Simulation summary

Within SevenNet-l3i5 (machine-learned potential), AuAgCd2Pb2 (space group F222) (remark: doubtful: it relaxed to a cell whose proportions differ from the given one's by over 8%) is found to have a Hill-averaged shear modulus G_H of 7.56 GPa and a polycrystalline Young's modulus (Hill) of 21.52 GPa.
Within MACE-MPA-0 (machine-learned potential), LuSc2N3 (space group Immm) is found to have a Hill-averaged shear modulus G_H of 158.7 GPa, a polycrystalline Young's modulus (Hill) of 373.6 GPa, a Hill-averaged Poisson ratio of 0.177, a longitudinal acoustic velocity (polycrystalline average) of 7.615 km/s, a shear sound speed (polycrystalline) of 4.770 km/s and a Debye temperature Θ_D from the average sound velocity of 679.8 K.
Within PET-OMat-S (machine-learned potential), Cd6S5Te (space group P3m1) is found to have a Hill-averaged shear modulus G_H of 16.40 GPa, a polycrystalline Young's modulus (Hill) of 44.23 GPa, a C11 of 70.93 GPa, a C12 of 39.79 GPa, a C13 of 33.81 GPa and a C33 of 82.86 GPa.
Y3Sc2AlN6 (space group P2/m) was studied in PET-OMat-S (machine-learned potential), where its Hill-averaged shear modulus G_H equals 105.9 GPa, its polycrystalline Young's modulus (Hill) equals 260.7 GPa, its Hill-averaged Poisson ratio equals 0.231, its longitudinal acoustic velocity (polycrystalline average) equals 7.772 km/s, its shear sound speed (polycrystalline) equals 4.599 km/s and its Debye temperature Θ_D from the average sound velocity equals 646.3 K.
Within MACE-MPA-0 (machine-learned potential), HfNbN2 (space group P3m1) (remark: doubtful: it relaxed to a cell whose proportions differ from the given one's by over 8%) is found to have a Hill-averaged shear modulus G_H of 38.61 GPa, a polycrystalline Young's modulus (Hill) of 108.9 GPa, a C11 of 269.9 GPa, a C12 of 178.0 GPa, a C13 of 184.2 GPa and a C33 of 213.4 GPa.
Within GFN1-xTB (tight binding), Sn4PbGe3 (space group P3m1) is found to have a Hill-averaged shear modulus G_H of 16.20 GPa, a polycrystalline Young's modulus (Hill) of 44.63 GPa, a C11 of 80.78 GPa, a C12 of 51.84 GPa, a C13 of 44.97 GPa and a C33 of 101.7 GPa.
Hg4SSe3 (space group Cm) was studied in DFT (LDA) (remark: doubtful), where its Hill-averaged shear modulus G_H equals 14.59 GPa, its polycrystalline Young's modulus (Hill) equals 40.39 GPa, its Hill-averaged Poisson ratio equals 0.384, its longitudinal acoustic velocity (polycrystalline average) equals 3.086 km/s, its shear sound speed (polycrystalline) equals 1.338 km/s and its Debye temperature Θ_D from the average sound velocity equals 149.4 K.
Within PET-MAD-S 1.6+D3(BJ) (machine-learned potential), CuGaW2O8 (space group P2) is found to have a Hill-averaged shear modulus G_H of 51.21 GPa and a polycrystalline Young's modulus (Hill) of 139.1 GPa.
Al4P2AsSb (space group Cm) was studied in GFN1-xTB (tight binding), where its Hill-averaged shear modulus G_H equals 27.99 GPa, its polycrystalline Young's modulus (Hill) equals 74.08 GPa, its Hill-averaged Poisson ratio equals 0.324, its Vickers hardness predicted by an empirical model equals 4.226 GPa, its longitudinal acoustic velocity (polycrystalline average) equals 5.591 km/s and its shear sound speed (polycrystalline) equals 2.856 km/s.
Within DFT (LDA), ScYN2 (space group P4/mmm) is found to have a Hill-averaged shear modulus G_H of 147.7 GPa, a polycrystalline Young's modulus (Hill) of 354.9 GPa, a C11 of 391.0 GPa, a C12 of 107.2 GPa, a C13 of 94.40 GPa and a C33 of 409.2 GPa.
LaNi2Si3 (space group P6/mmm) was studied in PET-OMat-S (machine-learned potential), where its Hill-averaged shear modulus G_H equals 54.86 GPa, its polycrystalline Young's modulus (Hill) equals 142.8 GPa, its C11 equals 181.2 GPa, its C12 equals 100.3 GPa, its C13 equals 68.85 GPa and its C33 equals 244.8 GPa.
Within DFT-PBEsol, FeF2 (space group P42/mnm) is found to have a Hill-averaged shear modulus G_H of 33.30 GPa, a polycrystalline Young's modulus (Hill) of 90.76 GPa, a maximum local spin moment of 3.288 Bohr magnetons, a Hill-averaged Poisson ratio of 0.363, a longitudinal acoustic velocity (polycrystalline average) of 5.929 km/s and a shear sound speed (polycrystalline) of 2.753 km/s. Experimentally, FeF2 (P42/mnm) has an ordered moment of 4 μB (for Fe, 23 K).
Within PET-MAD-S 1.6 (machine-learned potential), AgCuHgI4 (space group P222) is found to have a Hill-averaged shear modulus G_H of 6.64 GPa and a polycrystalline Young's modulus (Hill) of 17.77 GPa.
In2PAs (space group P-4m2) was studied in DFT-PBE (remark: doubtful), where its Hill-averaged shear modulus G_H equals 25.08 GPa, its polycrystalline Young's modulus (Hill) equals 65.08 GPa, its C11 equals 89.81 GPa, its C12 equals 29.52 GPa, its C13 equals 41.41 GPa and its C33 equals 77.38 GPa.
Within PET-OMAD-S (machine-learned potential), Cd4MgSe2Te3 (space group Imm2) is found to have a Hill-averaged shear modulus G_H of 13.57 GPa, a polycrystalline Young's modulus (Hill) of 36.83 GPa, a Hill-averaged Poisson ratio of 0.357, a longitudinal acoustic velocity (polycrystalline average) of 3.376 km/s, a shear sound speed (polycrystalline) of 1.593 km/s and a Debye temperature Θ_D from the average sound velocity of 169.0 K.
TaNbP2 (space group Pmm2) was studied in PET-OMAD-S (machine-learned potential), where its Hill-averaged shear modulus G_H equals 106.2 GPa, its polycrystalline Young's modulus (Hill) equals 267.6 GPa, its Hill-averaged Poisson ratio equals 0.260, its longitudinal acoustic velocity (polycrystalline average) equals 6.031 km/s, its shear sound speed (polycrystalline) equals 3.434 km/s and its Debye temperature Θ_D from the average sound velocity equals 455.9 K.